First-principles data

hexagonal BN, C-O pair (C$_\text{N}$–O$_\text{N}$), at the measured lattice, charge +1, spin 1/2, about Cs symmetry, nucleus: B with 2 N at 1.43 to 1.44 Å and 1 C at 1.51 Å, 1.51 Å from the atom with the most spin by r²SCAN on HSE06 geometries (remark: in a test radical the isotropic part was over 25% off the all-electron value) -> isotropic hyperfine parameter a for ¹¹B -21.0 MHz, b(¹¹B) (A∥ = a + 2b) -1.59 MHz